Computed values

Formula & Symmetry & System & Functional & Remark & Result & measured \\
\hline
Ti2CSi & No. 44 & - & LDA & - & density of states N(E) averaged over approximately EF ± 0.2 eV 0.892 states/eV per atom; Fermi velocity averaged over the Fermi surface 2.095 10⁵ m/s & - \\
WNbGe2Si2 & - & (100)-oriented film, thickness t ≈ 12 Å (ordered-cell indices), V substitution at the outermost Ge sites & LDA & - & density of states N(E) averaged over approximately EF ± 0.2 eV 0.681 states/eV per atom & - \\
MnNiTe2 & P-3m1 & (10-10) surface, 10.4 Å film & PBEsol & - & density of states N(E) averaged over approximately EF ± 0.2 eV 0.574 states/eV per atom; electron spin polarization in an energy window around EF 12.52 %; largest local magnetic moment (spin contribution) 3.503 μB & - \\
GaInNSb & No. 156 & - & RPBE+D3 & - & density of states N(E) averaged over approximately EF ± 0.2 eV 0.203 states/eV per atom & - \\
CoMnS2 & No. 166 & (11-20)-oriented surface, 3.4-Å-thick slab & PBEsol & doubtful & density of states N(E) averaged over approximately EF ± 0.2 eV 0.752 states/eV per atom; electron spin polarization in an energy window around EF 94.70 %; largest local magnetic moment (spin contribution) 3.388 μB & - \\
CuAl & No. 166 & - & PBE & - & density of states N(E) averaged over approximately EF ± 0.2 eV 0.332 states/eV per atom; Fermi velocity averaged over the Fermi surface 9.480 10⁵ m/s & - \\
L12 Pb3La & - & - & RPBE & - & density of states N(E) averaged over approximately EF ± 0.2 eV 0.699 states/eV per atom & - \\
CoLiAs & No. 129 & (100)-oriented surface, 7.5-Å-thick slab & PBE & - & density of states N(E) averaged over approximately EF ± 0.2 eV 0.581 states/eV per atom & - \\
ordered Hg0.5Mg0.5S & - & (110)-oriented film, approx. thickness: 11 Å, orientation: {100} (parent cubic basis) & PBE & doubtful & density of states N(E) averaged over approximately EF ± 0.2 eV 0.156 states/eV per atom & - \\
Bi3Pt2Sb & No. 148 & (0001)-oriented surface, 7.9-Å-thick slab & r²SCAN & - & density of states N(E) averaged over approximately EF ± 0.2 eV 0.449 states/eV per atom & - \\
Pb3C2Ge & No. 156 & (11-20)-oriented surface, 5.9-Å-thick slab & PBEsol & - & density of states N(E) averaged over approximately EF ± 0.2 eV 0.227 states/eV per atom & - \\
rutile VO2 & P42/mnm & (100) surface, 4.5 Å film & PBE & - & density of states N(E) averaged over approximately EF ± 0.2 eV 0.967 states/eV per atom & - \\
Ni2PI & Pmn21 & (100) surface, 5.2 Å film & PBE & - & density of states N(E) averaged over approximately EF ± 0.2 eV 0.770 states/eV per atom & - \\
ZnAgPt2 & No. 123 & (110)-oriented surface, 8.1-Å-thick slab & r²SCAN & - & density of states N(E) averaged over approximately EF ± 0.2 eV 0.424 states/eV per atom & - \\
InPd2As & No. 31 & (100)-oriented surface, 7.1-Å-thick slab & WC & - & density of states N(E) averaged over approximately EF ± 0.2 eV 0.439 states/eV per atom & - \\
silicon carbide (SiC) & No. 194 & (10-10)-oriented surface, 12.4-Å-thick slab & LDA & - & density of states N(E) averaged over approximately EF ± 0.2 eV 0.371 states/eV per atom & - \\
orthorhombic dimolybdenum carbide & - & (010)-oriented surface, 9.1-Å-thick slab & PBE & - & density of states N(E) averaged over approximately EF ± 0.2 eV 0.715 states/eV per atom & - \\
TaTiSi4 & No. 22 & - & RPBE & - & density of states N(E) averaged over approximately EF ± 0.2 eV 0.254 states/eV per atom & - \\
Ni3Pd2 & No. 12 & (100)-oriented surface, 11.2-Å-thick slab & r²SCAN & - & density of states N(E) averaged over approximately EF ± 0.2 eV 0.911 states/eV per atom; electron spin polarization in an energy window around EF -69.60 %; largest local magnetic moment (spin contribution) 1.001 μB & - \\
Cr3S4 & No. 12 & - & PBE & not the ground state & density of states N(E) averaged over approximately EF ± 0.2 eV 0.498 states/eV per atom; electron spin polarization in an energy window around EF 44.30 %; largest local magnetic moment (spin contribution) 2.929 μB & ordered moment 2.3 μB (monoclinic, for Cr, neutron diffraction) \\
MoPI & No. 186 & nanosheet, thickness 1 layer & rev-vdW-DF2 & - & density of states N(E) averaged over approximately EF ± 0.2 eV 0.900 states/eV per atom & - \\
CuNi & No. 187 & (11-20)-oriented surface, 6.2-Å-thick slab & PBEsol & - & density of states N(E) averaged over approximately EF ± 0.2 eV 1.061 states/eV per atom; electron spin polarization in an energy window around EF -50.58 %; largest local magnetic moment (spin contribution) 0.461 μB & - \\
EuGe2-type calcium disilicide & No. 164 & (11-20)-oriented surface, 5.8-Å-thick slab & PBEsol & - & density of states N(E) averaged over approximately EF ± 0.2 eV 0.506 states/eV per atom & - \\
Ag3Pd & No. 139 & (100)-oriented surface, 8.2-Å-thick slab & PBE & - & density of states N(E) averaged over approximately EF ± 0.2 eV 0.288 states/eV per atom & - \\